{"formula": "clean GaN(000-1)-2×2 with Ga adatoms", "case": "neutral Ge atom on Ga's site, 1.05 nm² cell", "xc": "HSE06-D3(BJ)//r²SCAN+rVV10", "remark": "r2SCAN+rVV10 missed its lab check; the polar slab has an unscreened field; the reference has a trapped carrier, so it depends on that one's depth", "L6-to-adatom-site segregation energy, negative if favourable [eV]": 0.26, "segregation energy from the sixth atomic layer to the second atomic layer, negative if favourable [eV]": -0.60, "ΔE_seg (L6 → L4), <0 favourable [eV]": -0.10}